Calculated properties

[ωB97M-V//r2SCAN+rVV10] amorphous SiO2 with a surface OH concentration of 4.1 per nm², reaction O-H* + O-SiH3* → (O)2SiH2* + H2 (later ligand exchange; following O-H* + SiH3(NiPr2) → O-SiH3* + HNiPr2; the grafted Si is bonded to one O of the surface), surface cell area 1.45 nm² (remark: r2SCAN+rVV10 missed its lab check on barriers; one patch of a glass that a learned potential made): activation energy = 1.45 eV, reverse reaction barrier relative to the adsorbed product state = 2.23 eV
[r2SCAN-D4/SMD//B3LYP-D4] HF2⁻-induced splitting of the Si–N bond of the water-solvated silicon nitride cluster Si(NH2)2(OH)-NH2, 3 extra explicit H2O, [etchant] = 1 M, associative pathway (remark: this method missed its lab check): G(reactant complex) − G(separated reactants) at 25 °C = -1.9 kJ/mol, ΔG‡(TS1) vs. separated reactants (Si–F formation, 25 °C) = 27.0 kJ/mol, Gibbs free energy of the first intermediate (adduct) relative to the separated reactants at 25 °C = -32.1 kJ/mol, Gibbs free energy change from the separated reactants to the second intermediate, an adduct, at 25 °C = -38.7 kJ/mol, G(TS2) − G(separated reactants) for the Si–N bond-breaking step at 25 °C = -26.1 kJ/mol, Gibbs free energy of the product complex relative to the separated reactants at 25 °C = -41.4 kJ/mol
[ωB97X-D3(BJ)] reactant-side complex in the gas-phase protolytic ligand exchange Al(CH3)3 + (CH3)3CNH2 → Al((CH3)3CNH)(CH3)2 + CH4, calculated as a singlet: H–C distance (bond formed in the reaction) = 2.83 angstrom, MBO of the H–C bond that forms in the reaction = 0.00
[binary-encounter-Bethe (BEB) theory on Hartree-Fock orbitals with an ωB97M-V threshold] gaseous Pt(CO)2(NCMe), name: (acetonitrile)dicarbonylplatinum (remark: not checked against measurements; Hartree-Fock's electronic state may differ from DFT's): total electron-impact ionization cross section Q_ion(10 eV) = 0.633 Å², total electron-impact ionization cross section Q_ion(12 eV) = 1.63 Å², total electron-impact ionization cross section Q_ion(15 eV) = 3.19 Å², total electron-impact ionization cross section Q_ion(20 eV) = 6.23 Å², total electron-impact ionization cross section Q_ion(30 eV) = 11.7 Å², total electron-impact ionization cross section Q_ion(50 eV) = 16.5 Å²
[r2SCAN meta-GGA] MoSi2 in I4/mmm, free-standing 1.81 nm thick (110) film, 8 atomic layers, with 5.6 H atoms/nm² adsorbed in an ordered layer on the top face: separation of atomic planes 1 and 2 from the top after relaxation = 2.255 angstrom, separation of atomic planes 2 and 3 from the top after relaxation = 2.274 angstrom, separation of atomic planes 3 and 4 from the top after relaxation = 2.265 angstrom
[optB88-vdW//rev-vdW-DF2] HN(CH3)2 adsorbed on the Cu(111) surface (remark: the same calculation in rev-vdW-DF2 missed its lab check): adsorption energy, with more negative values meaning stronger binding = -0.93 eV, E_form (ref. CH4(g), NH3(g), H2(g)) = 0.95 eV
[r2SCAN meta-GGA] orthorhombic TiSi (titanium silicide) in Pnma, freestanding 0.33 nm (100) film, 4 atomic layers, Ti termination top and bottom, bulk-truncated d_12(Ti–Si) = 0.86 Å (remark: not checked against measurements): energy ΔE above the bulk crystalline phase (T = 0 K) = 1.365 eV/atom, effective surface energy γ_eff at 0 K (excess energy per nominal area) = 2.41 J m-2
[r2SCAN+rVV10] perovskite polymorph of BaZrO3, (001) film at +3% biaxial strain, space group Ima2, pseudocubic axes a ≤ b (remark: this method missed its lab check; functionals disagree on how polar it is; the cell is polar, so this may be a frozen ferroelectric's response; its symmetry isn't settled; r2SCAN+rVV10 missed a lab check of how strain shifts anatase's soft mode): soft-mode wavenumber along a = 31 1/cm, ω_soft (E ∥ b) = 31 1/cm, soft-mode frequency ω_s in the c direction = 103 1/cm, relative contribution of the soft mode to the lattice dielectric constant along a = 0.72, fractional soft-mode contribution to ε_ion along b = 0.72, Δε_soft/ε_ion along c = 0.46
[r2SCAN+rVV10] bare (111)-oriented rhodium surface, C atom (bonded to H, C and N, and to Rh of the surface; one of 2 alike) of intact adsorbed pyrrole, at a coverage of 1.01/nm²: carbon–hydrogen bond length = 1.08 angstrom, C–C bond length = 1.43 angstrom, carbon–nitrogen bond length = 1.45 angstrom, C(adsorbate)-Rh(surface) bond distance = 2.11 angstrom, height z (z = 0 at the top heavy atom of the adsorbate-free surface) = 2.1 angstrom
[PBE0-D3(BJ)/SMD//B3LYP-D4] Si–Si bond cleavage in SiH(GeH3)(SiH3)-SiH3 (SiGe cluster model) by H2O in aqueous solution, pure water, 3 explicit water molecules added, direct reaction, no adduct formed (remark: this method missed its lab check): G(reactant complex) − G(separated reactants) at 25 °C = 20.5 kJ/mol, transition-state free energy relative to infinitely separated reactants at 25 °C (Si–O bond forms as Si–Si bond breaks, with 4 H transfers) = 141.7 kJ/mol, Gibbs free energy of the product complex relative to the separated reactants at 25 °C = -15.4 kJ/mol
[r2SCAN+rVV10] AlCl3 on clean monoclinic ZrO2(-111), coverage 0.75 per nm², reacted: split into AlCl2 (on O and Zr) and Cl (on Zr), 1 Al-Cl bond opened (remark: not checked against measurements; counts from the monomer, though the vapour can be largely dimers; other products may be lower): reactive adsorption energy relative to the gas-phase molecule (negative = exothermic) = -3.55 eV
[DFT (PBEsol)] the coincidence interface of Si-terminated CoSi2(111) with N-terminated WC-type TaN(0001), matched at 7:12 surface cells, rotated by 10.9°, TaN strained by -2.2% and -2.2% (remark: not checked against measurements; an idealized interface; its electronic or magnetic state is unsure; a lower structure may exist; the clean interface may be only metastable): cleavage work within the CoSi2 film or substrate, leaving its interfacial layer attached = 3.22 J m-2
[optB88-vdW//rev-vdW-DF2] an adlayer of atomic C on Si-terminated C54-TiSi2(111), 1.36 nm² cell (remark: not checked against measurements; the surface itself rearranges; lies above a mixture of thinner and denser layers in rev-vdW-DF2): mean reaction energy per adsorbate for forming the adlayer from CH4(g) and H2(g), at 8.8 nm⁻² = 1.88 eV, mean reaction energy per adsorbate for forming the adlayer from CH4(g) and H2(g), at 9.5 nm⁻² = 1.88 eV
[HSE06 on r2SCAN geometries] amorphous InGaZnO_x (In/Ga/Zn molar ratio 2/1/2), O atom (bonded to 1 In, 1 Ga and 1 Zn at 1.82 to 2.10 Å), quenched, defect-free, sample ID 1 (remark: such values missed their lab check; a learned potential made the glass): ¹⁷O quadrupolar coupling constant C_Q = 4.19 MHz
[rev-vdW-DF2//r2SCAN+rVV10] H-covered GaN(0001)-2×2 with N adatoms, reaction GeH4(g) + H* → GeH3* + H2(g) (exchange with a surface group; the molecule's H atom bonds to the surface group's H atom, and the rest of the molecule stays on the surface) at a surface N adatom, 1.05 nm² cell (remark: not checked against measurements): E_a (relative to the adsorbed state) = 1.74 eV, E_TS − E(separated reactants) = 1.53 eV, ΔE‡_rev (referenced to an intermediate) = 2.43 eV, energetic span δE, max(E_j − E_i) with state j after state i, desorption included = 1.74 eV
[r2SCAN+rVV10] antipolar Pbca Hf0.5Zr0.5O2 co-doped with 6.25% Y and 6.25% Ga on the cation sublattice and charge-compensated by 3.12% vacancies on the O sublattice, fully relaxed, single Hf14Zr14Y2Ga2O62 SQS: volume per cation site = 33.49 Å³
[r2SCAN meta-GGA] InGaZnO4 in the amorphous state, In atom (bonded to 5 O; to 6 O without the defect; 2.75 Å from the defect) at an O vacancy holding one H (charge -1; as H on metal; the missing O was bonded to 1 In and 3 Ga; nearest metals Ga at 2.0 Å, Ga at 2.2 Å, Ga at 2.5 Å, In at 2.5 Å and In at 2.9 Å) (remark: not checked against measurements; a learned potential made the glass; metals trap two of the electrons, and in HSE06 such forms are almost never as stable as charge +1; without the cell's charged background, about 0.2 eV higher per unit of positive charge; with the core hole its sign may differ): initial-state chemical shift of the In 1s binding energy from its mean in the defect-free film = 0.17 eV, initial-state indium 1s core-electron binding energy minus that of the same atom without the defect = 0.23 eV
[r2SCAN+rVV10//PBE0-D3(BJ)] gas-phase reaction Cl2 → 2 Cl (remark: not checked against measurements): ΔH_rxn at 298 K = 245.2 kJ/mol
[r2SCAN+rVV10] polar Pca2₁ ZrO2 containing Mg on 3.12% of cation sites together with compensating O-site vacancies on 1.56% of O sites, -1% biaxially strained (111) film, disorder represented by a single Zr31MgO63 SQS, concerted polarization flip along the tetragonal pathway (remark: this method missed its lab check; real films switch at far lower fields): ideal coercive field from the steepest point of the switching energy profile, forward = 8.8 MV/cm, intrinsic switching field from the maximum slope of the energy path, backward = 6.8 MV/cm
[transition-state theory with Eckart tunneling on ωB97M-V//ωB97X-D3(BJ)] WO2Cl + SiH3Cl abstraction channel of the gas-phase WO2Cl2 + SiH3 reaction (remark: not checked against measurements; overstated, as the saddle lies below the reactants; strong spin-orbit coupling is left out): log10 k_HPL at 100 °C (k in cm³/molecule/s) = -11.3, log10 k_HPL at 200 °C (k in cm³/molecule/s) = -11.7, log10 k_HPL at 300 °C (k in cm³/molecule/s) = -12.0, log10 k_HPL at 400 °C (k in cm³/molecule/s) = -12.2
[LDA on r2SCAN+rVV10 geometries] a free-standing (100) film of 6 cation layers cut from monoclinic (P21/c) Hf0.5Zr0.5O2, Hf and Zr in alternate planes, in-plane lattice relaxed, with areas as cut, bare (remark: not checked against measurements): γ_surf (mean of both faces) = 1.92 J m-2, E − E(bulk monoclinic P21/c) = 546.6 meV per cation, absolute vacuum-level difference between the two surfaces = 0.00 eV
[r2SCAN ΔSCF] Ga2O3 in the amorphous state, O atom (neighbours Ga at 1.83 Å (which has 4 O), Ga at 1.85 Å (4 O), Ga at 2.12 Å (5 O); 3.38 Å from the defect) at an O vacancy holding one H (charge -1; as H on metal; the missing O was bonded to 3 Ga; nearest metals Ga at 1.8 Å, Ga at 1.9 Å, Ga at 2.4 Å, Ga at 3.3 Å and Ga at 3.6 Å) (remark: not checked against measurements; a learned potential made the glass; metals trap two of the electrons, and in HSE06 such forms are almost never as stable as charge +1; without the cell's charged background, about 0.2 eV higher per unit of positive charge): ΔE_B(O 1s) with respect to the pristine-film O average = 0.28 eV
[PBE0-D3(BJ)//ωB97X-D3(BJ)] vapor-phase elimination of atomic O from SeO2(OH) to give SeO(OH) (remark: not checked against measurements): ΔE_diss(0 K) = 2.53 eV
[harmonic transition-state theory on r2SCAN+rVV10//rev-vdW-DF2] reaction Ru(EtCp)(dmpd)* → Ru(EtCp)* + dmpd* on Ru(10-15) precovered with 11.8 H per nm², 1.69 nm² cell, dmpd: 2,4-dimethylpentadienyl (remark: the same calculation in rev-vdW-DF2 missed its lab check on clean surfaces' barriers; may be too fast, as any rise to the separated fragments isn't counted): log10 of the forward rate constant in s⁻¹ at 200 °C = 8.6, log10 of the forward rate constant in s⁻¹ at 300 °C = 9.4, log10 of the forward rate constant in s⁻¹ at 400 °C = 10.0, base-10 logarithm of the reaction probability per incident gas molecule at 300 °C, if not blocked by the layer = 0.0